Compound & Symmetry & Theory & Largest atomic moment [μB] & Magnetisation [T] & Lead of parallel spins over the best other order [meV per magnetic atom] \\
\hline
orthorhombic Cu3Be2O5 & #47 & r²SCAN+U & 0.65 & 0.00 & -16 \\